Simulation summary

Calculations on ordered PbZr0.5Hf0.5O3 in No. 99 (+0.5% biaxial strain in the (001) plane) with PBE yield an electron band mass of 0.33 m_0.